Computed values

WPt3 (I4/mmm, No. 139) | LDA | ΔHf: -0.29 eV/atom
CdAg5 (F-43m) | r2SCAN | ΔHf: 0.11 eV/atom
Ga2Al4P3Bi3 (P-4m2, No. 115) | r²SCAN+D4 | ΔHf: -0.18 eV/atom
Rb2LiSb (Cmcm, No. 63) | PBEsol | ΔHf: -0.46 eV/atom